formula & space group & system & method & remark & result \\
\hline
Ba/W co-doped tetragonal HfO2 (P42/nmc) with 3.12% Ba and 3.12% W on the cation sites & - & stress-free, one quasi-random Hf30BaWO64 cell & r2SCAN+rVV10 & the tetragonal cell is distorted, and is tetragonal only on average & average effective coordination number of O 3.2; average first-shell bond length of O 2.121 Å \\
rhombohedral barium titanate & R3m, No. 160 & iridium incorporated on the titanium sublattice & DD-RSH-CAM & - & d_min(Ir–O), q = +1 1.85 Å; displacement of Ir from the lattice site in charge state +1 0.19 Å; d_min(Ir–O), q = 0 1.96 Å; displacement of Ir from the lattice site in charge state 0 0.18 Å; d_min(Ir–O), q = -1 2.08 Å; displacement of Ir from the lattice site in charge state -1 0.17 Å \\
MoO2Br2* on Mo3Si(110) (Si-terminated) with 5.9 I per nm² pre-adsorbed & - & 1.35 nm² cell & rev-vdW-DF2 & this method missed its lab check on clean surfaces; the layer rearranges into a higher form than its reference, and a lower one may exist & adsorption energy ΔE_ads (exothermic negative) -0.71 eV \\
one F atom on free-standing graphene with a trivacancy & - & - & HSE06-D3(BJ) on r2SCAN+rVV10 geometries & r2SCAN+rVV10 missed the one such barrier measured; only between two bound sites, not for getting free; leaving the opening costs more; partly strain, at r2SCAN+rVV10's lattice constant & penetration barrier through the sheet from the landing site 0.10 eV \\
Pt substituting for one Si atom in the outermost layer of the Mo/Si-terminated tetragonal MoSi2(110) surface & - & - & rev-vdW-DF2 & - & vertical position of Pt above the clean surface's outermost atoms 0.33 Å; off-site displacement of Pt 0.34 Å; closest platinum–molybdenum contact distance 2.63 Å; closest platinum–silicon contact distance 2.63 Å; Bader effective charge of Pt -0.78 e; maximal displacement magnitude among host atoms 0.04 Å \\
wurtzite beryllium oxide & - & selenium incorporated on the oxygen sublattice, in the growth that favours it most, with chemical potentials relative to the elements of 0 eV for Se and -4.08 eV for O & r2SCAN with HSE06 band edges & an unsure finite-size correction; not converged with the cell's size; not checked against measurements & ΔEf(q = +6) with the Fermi energy at the VBM -1.76 eV \\
In-Zn-O in the amorphous phase (In:Zn at. ratio 5:1) & - & In atom (bonded to 6 O; 3.87 Å from the defect) at an O vacancy with one H 4.1 Å away (charge +1; as H on metal; the missing O was bonded to 4 In; the metals nearest to the vacant site are In at 2.2 Å, In at 2.3 Å, In at 2.5 Å, In at 2.7 Å and Zn at 2.9 Å) & r2SCAN & not checked against measurements; a learned potential made the glass; without the cell's charged background, about 0.2 eV higher per unit of positive charge; with the core hole its sign may differ & ΔEB(In 1s, initial state) with respect to the pristine-film In average -0.06 eV; initial-state In 1s core-level shift (CLS) from the same atom's binding energy in the pristine structure -0.17 eV \\
reaction Ni(CH2CHCH)* → Ni* + CH2CHCH* on Ni/Si-terminated NiSi(010) (axes b < a < c) & - & - & r2SCAN+rVV10//rev-vdW-DF2 & the same calculation in rev-vdW-DF2 missed its lab check & activation energy from the adsorbed reactant 0.91 eV \\
In-Zn-O in the amorphous phase (In:Zn at. ratio 1:5) & - & Zn atom (bonded to 4 O; to 3 O without the defect; 2.37 Å from the defect) at interstitial H (charge -1; as a hydroxyl; nearest metals Zn at 2.2 Å, Zn at 2.3 Å, Zn at 2.4 Å, Zn at 2.4 Å and Zn at 2.5 Å) & HSE06 on r2SCAN geometries & such values missed their lab check; a learned potential made the glass; metals trap two of the electrons, and in HSE06 such forms are almost never as stable as charge +1; includes a lasting rearrangement of the glass & ⁶⁷Zn quadrupole coupling C_Q (eQV_zz/h) 30.1 MHz \\
the reaction Cu(Me-amd)* → Cu(CH3NC(CH3)NCH2)* + H* on Al/Cu-terminated η2-CuAl(001) (axes b < c < a) & - & Me-amd: N,N'-dimethylacetamidinate & RPBE//rev-vdW-DF2 & this method puts whole depositions too far uphill & energy change of the surface reaction, each species adsorbed on its own 0.13 eV \\
bare hexagonal La2O3(0001) & - & C atom (in C4F3; bonded to C and F, and to O of the surface; C-C 1.34 Å, C-F 1.36 Å, C-surface O 1.26 Å) of reacted hexafluorobutadiene (split into 3 × F (on La) and C4F3 (on La and O)), coverage 0.83 per nm² & r2SCAN ΔSCF on r2SCAN+rVV10 geometries & not checked against measurements; other products may be lower; a little less sure, as it converged slowly & ΔBE(C 1s) vs. C bonded to 2 F and C in C4F6(g) -2.27 eV; core-hole screening contribution to the C 1s binding energy shift with respect to C bound to 2 F and another C in gaseous C4F6 -1.16 eV \\
thermal ALD of Rh on Rh(211) using sequential pulses of Rh(acac)3, O2 and H2 & - & doses: 10 Pa for 2 s then 100 Pa for 10 s then 100 Pa for 10 s, with 5 s purges, acac: acetylacetonate & a mean-field microkinetic model on r2SCAN+rVV10//rev-vdW-DF2 (worse than guessing on published processes) & this model missed its lab check; every site acts as a step edge in the model; the model has no sink for the precursor's carbon, so any that stays limits growth; saturation is unsure, as dense layers rebuild the surface; the slab's lower magnetic state isn't used & lower bound of the atomic layer deposition temperature window, scanned over 50–400 °C 175 °C \\
magnesium aluminate spinel & - & palladium incorporated on the aluminum sublattice & HSE06 & - & d_min(Pd–O), q = +1 1.97 Å; displacement of Pd from the lattice site in charge state +1 0.01 Å; d_min(Pd–O), q = 0 2.01 Å; displacement of Pd from the lattice site in charge state 0 0.00 Å; d_min(Pd–O), q = -1 2.16 Å; displacement of Pd from the lattice site in charge state -1 0.00 Å \\
Ga-Zn-O in the amorphous phase (Ga:Zn at. ratio 1:1) & - & Zn atom (bonded to 4 O at 1.85 to 2.14 Å), defect-free, quenched sample 7 & HSE06 on r2SCAN geometries & such values missed their lab check; a learned potential made the glass & ⁶⁷Zn quadrupole coupling C_Q (eQV_zz/h) 37.9 MHz \\
HCO adsorbed on (10-15)-oriented Ru precovered with ethylbenzene at 1.8 × 10¹⁴ molecules/cm² & - & 1.69 nm² cell, PhEt: ethylbenzene & rev-vdW-DF2 & - & q_ads (Bader) -0.56 e; ΔΦ_ads 0.07 eV; largest harmonic frequency of the adsorbed species 2755 cm⁻¹ \\
Si0.5Ge0.5 (100) (2×1) dimer-reconstructed surface, one H per dimer atom, partly Cl-substituted (3.3 Cl/nm² in place of H) & - & recoil ejection of SiCl from the surface, kick along the outward normal to the group SiCl as a whole, which has 3 Si-Ge bonds to the surface and whose Si lies 1.93 Å below the highest atom, 1.22 nm² cell at 0 K & r2SCAN & Bader's method divides the host's own bonds unreliably & net Bader charge of the kicked silicon atom prior to recoil 0.95 e; average Bader charge on the bonded Ge neighbours prior to recoil -0.11 e \\
Ge(100)-(2×1), with one F on each dimer atom & - & etch step F2(g) → F (on a further Ge and a further Ge) + F (on the site's neighbour Ge), with the surface's Ge-Ge parted (the first reaction of F2 near the Ge-Ge back bond of (*Ge)2(*GeF)GeF), 1.28 nm² cell & r2SCAN+rVV10 & its k-points omit Γ, so the gap may be too wide & pre-reaction highest occupied energy level of the slab with respect to vacuum -7.30 eV; pre-reaction lowest unoccupied energy level of the slab with respect to vacuum -5.94 eV \\
amorphous Si3N4 surface bearing 4.3 fluorine atoms and 4.3 NH groups per square nanometer & - & etch step (*N)2(*NH)SiF + HF(g) + H2O(g) → (*N)2SiF2···*NH2 + H2O(g) (HF adding across the Si-N back bond (to *NH), with H2O as the proton's relay), at the Si that starts bonded to F at 1.59, N at 1.69, N at 1.80 and N at 1.84 Å, 1.16 nm² cell & r2SCAN+rVV10 & one patch of a glass that a learned potential made; one site of one small amorphous model; the surface is metastable, as it has a lower form & zero-point energy correction to the co-adsorption energy of the two reactant molecules 0.20 eV \\
amorphous SiO2 with 4.1 OH per nm² & - & Cl atom (in ClP; bonded to P) of the adsorbed product of the step O-H* + O-PCl2* → (O)2PCl* + HCl (earlier: PCl3 binds at O-H and loses Cl as HCl), coverage 0.69 per nm² & r2SCAN+rVV10 & one small patch, and a learned potential made the glass; the surface is metastable, as it has a lower form; the product may have lower forms & Cl–P bond length 2.11 Å; height above the topmost non-hydrogen atom of the adsorbate-free surface 1.5 Å \\
the gas-phase oxidative addition Pt(CH3)2(CO)2 + CH4 → PtH(CH3)3(CO)2 & - & - & ωB97M-V//ωB97X-D3(BJ) & this method missed its lab check on activation energies & 298 K activation enthalpy for the singlet channel measured from the separated-reactant asymptote 230.4 kJ/mol \\
rhombohedral lanthanum aluminate & R-3c, No. 167 & cobalt incorporated on the aluminum sublattice, net spin 2 μB at charge 0 and 3 μB at charge -1, in a metastable form at charge 0 & r2SCAN & a lower electronic state was found; such barriers missed their lab check, and real ones can be far lower & classical electron capture barrier at charge 0 from the configuration coordinate diagram 0.56 eV; Marcus barrier height for electron trapping at the defect with charge 0 0.61 eV; classical h⁺ capture barrier (CCD curve crossing, q_initial = -1) 0.17 eV; non-radiative hole-capture barrier by Marcus theory, starting from charge state -1 0.13 eV \\
indium phosphide & - & complex of hydrogen in an interstitial position and cadmium incorporated on the indium sublattice, charge 0, atom: P with 1 H at 1.41 Å and 3 In at 2.57 Å, 1.4 Å from the defect & HSE06 ΔSCF on r2SCAN geometries & such values missed their lab check, which had only other elements; one k-point can split like atoms by about 0.3 eV & P 2p core-level binding energy shift from the defect-free crystal 0.65 eV \\
HfO2 with an interfacial layer of SiO2 on Si0.75Ge0.25(001) strained to match silicon & - & added O atom (bonded to 1 H at 0.96 Å and 1 Si at 1.66 Å with an angle of 117°; 0.8 Å into the amorphous SiO2 from the Si0.75Ge0.25/SiO2 interface at the channel's lower face) at a Si dangling bond (backed by two Ge and one Si) with added OH (charge 0; 0.3 Å into the amorphous SiO2 from the Si0.75Ge0.25/SiO2 interface at the channel's lower face) in a stack & r2SCAN ΔSCF on HSE06 geometries & atoms' shifts narrowly missed their lab check; one small model of the interface; the alloy is an ordered stand-in & O 1s core-electron binding energy (CEBE) minus its mean inside the amorphous SiO2 on the channel's top face without the defect -0.23 eV \\
alpha-alumina & R-3c, No. 167 & complex of germanium incorporated on the aluminum sublattice and germanium incorporated on the aluminum sublattice, charge 0 & r2SCAN & such values missed their lab check & initial-state O 1s core-level binding-energy shift relative to the perfect crystal, averaged over 3 atoms 1.6 Å from the defect center 0.17 eV; initial-state O 1s core-level binding-energy shift relative to the perfect crystal, averaged over 3 atoms 2.8 Å from the defect center -0.46 eV; initial-state O 1s core-level binding-energy shift relative to the perfect crystal, averaged over 3 atoms 2.9 Å from the defect center 0.55 eV; initial-state O 1s core-level binding-energy shift relative to the perfect crystal, averaged over 2 atoms 4.6 Å from the defect center -0.30 eV \\